First-principles data

Formula, Theory, Remark, E_seg relative to the same defect in bulk NiAl (negative = bound) [eV]
diffusion of the substitutional Si–Ni-vacancy pair along the Σ3 (111)[1-10] STGB of CsCl-type NiAl, RPBE, "not checked against measurements; the defect's lowest form includes an antisite, and might come apart", -1.23